gas-phase dissociation ZrCl3(OMe)⁺ → ZrCl3 + OCH3⁺ (rearranged); ωB97M-V//ωB97X-D3(BJ) (remark: not checked against measurements); energy change on dissociation at 0 K: 1.57 eV
NH2 neutral loss (TaCl4(NH2)⁻ → TaCl4⁻, gas phase); ωB97M-V//ωB97X-D3(BJ) (remark: not checked against measurements; a ground state's spin is unsure); energy change on dissociation at 0 K: 3.97 eV